Computed values

| Compound | Space group | Case | Functional | Formation energy [eV per atom] |
|---|---|---|---|---|
| PbSnRh | Cmce, orthorhombic | superlattice with a 1 + 1 repeat | PBEsol | -0.3 |
| LaVN2 | P4/mmm | - | PBEsol | -1.3 |